DFT results

LaSbTe (space group P4/nmm)
functional: SevenNet-0 (machine-learned potential)
heat of formation: -1.30 eV per atom

Sc₂In₂AlN₅ (space group Imm2, No. 44)
functional: GGA-PBE
heat of formation: -0.76 eV per atom

ReSTe (space group R3m, No. 160), sheet, 1 layer
functional: rev-vdW-DF2
heat of formation: 0.06 eV per atom

orthorhombic BaH₂
functional: PET-MAD-S 1.6 (machine-learned potential)
heat of formation: -0.62 eV per atom
lab value: formation enthalpy = -177 kJ/mol (298 K)

Al₄PAs₂Sb (space group R3m, No. 160)
functional: MACE-MPA-0 (machine-learned potential)
heat of formation: -0.41 eV per atom

InGaSSe (space group R3m, No. 160), sheet, 1 layer
functional: PET-OMat-S+D3(BJ) (machine-learned potential)
heat of formation: -0.51 eV per atom

Ga₂Al₂SiO₈ (space group C2/m, No. 12)
functional: GGA-PBEsol
heat of formation: -2.60 eV per atom

Hf4Zr3ScSi4Ge4 (space group Cm)
functional: GGA-PBEsol
heat of formation: -0.88 eV per atom

HfZr₂Ti₃NiAl₂ (space group Amm2, No. 38)
functional: GGA-PBEsol
heat of formation: -0.28 eV per atom

Ga₆AsSb₅ (space group Cm, No. 8)
functional: r²SCAN
heat of formation: -0.25 eV per atom

TiNiSi₂ (space group Pmn2₁, No. 31)
functional: vdW-DF2
remark: doubtful: it includes the strain energy of another functional's geometry
heat of formation: -0.22 eV per atom

Si₂CGe (space group P3m1, No. 156)
functional: GGA-PBEsol
heat of formation: 0.32 eV per atom

orthorhombic InS
functional: r²SCAN
heat of formation: -0.70 eV per atom
lab value: formation enthalpy = -138.1 kJ/mol, or -0.7157 eV/atom (298.15 K)

ZrSnS₂Se₂ (space group P2/m, No. 10)
functional: rev-vdW-DF2
heat of formation: -0.89 eV per atom

Ta₃Cu (space group Pm3̄m, No. 221)
functional: PW91
remark: doubtful: it includes the strain energy of another functional's geometry
heat of formation: 0.18 eV per atom

BiSbSTe₂ (space group Pm, No. 6)
functional: r²SCAN
remark: doubtful: it includes the strain energy of another functional's geometry
heat of formation: -0.19 eV per atom

CaMnSi (space group P4/nmm, No. 129)
functional: PBE+D2
remark: doubtful: it includes the strain energy of another functional's geometry
heat of formation: -0.39 eV per atom

Bi₂VSbO₈ (space group P1̄, No. 2)
functional: r²SCAN
remark: doubtful: it includes the strain energy of another functional's geometry
heat of formation: -1.77 eV per atom

Ti₃NbSi₈ (space group Amm2, No. 38)
functional: r²SCAN
remark: doubtful: it includes the strain energy of another functional's geometry
heat of formation: -0.51 eV per atom

In3PAs2 (space group P3m1)
functional: PET-OMAD-S (machine-learned potential)
heat of formation: -0.19 eV per atom

Sb2SeTe2 (space group R3m), sheet, 1 layer
functional: PET-OMat-S (machine-learned potential)
remark: doubtful: it includes the strain energy of another functional's geometry
heat of formation: -0.15 eV per atom

HfNbN₂ (space group P3̄m1, No. 164)
functional: PET-OMat-S (machine-learned potential)
heat of formation: -1.41 eV per atom

Mg₂Cd₂Zn₃HgTe₈ (space group Cm, No. 8)
functional: GGA-PBE
heat of formation: -0.51 eV per atom

BaSi₂ (space group I4₁/amd, No. 141)
functional: revPBE
remark: doubtful: it includes the strain energy of another functional's geometry
heat of formation: -0.30 eV per atom
lab value: BaSi2 (Pnma): formation enthalpy = -36.6 kcal/mol, or -0.529 eV/atom (298 K)

WMo (space group Cmme, No. 67)
functional: GGA-PBEsol
heat of formation: 0.00 eV per atom

Na2Li2BaSr3H12 (space group P-4m2)
functional: r²SCAN+D3(BJ)
remark: doubtful: it includes the strain energy of another functional's geometry
heat of formation: -0.53 eV per atom

GaGeTe (space group R3̄m, No. 166), sheet, 1 layer
functional: PBE+D3(BJ)
heat of formation: -0.16 eV per atom

Mg₄GeSiO₈ (space group P3m1, No. 156)
functional: r²SCAN
remark: doubtful: it includes the strain energy of another functional's geometry
heat of formation: -2.79 eV per atom

half-Heusler HfNiSn
functional: r²SCAN
heat of formation: -0.69 eV per atom

Ga2Al2GeO8 (space group C2/m)
functional: MACE-MPA-0 (machine-learned potential)
heat of formation: -2.42 eV per atom

HgZnSe2 (space group P63mc)
functional: GGA-PBEsol
heat of formation: -0.42 eV per atom

KNaPdH₄ (space group I4̄m2, No. 119)
functional: PET-MAD-S 1.6 (machine-learned potential)
heat of formation: -0.29 eV per atom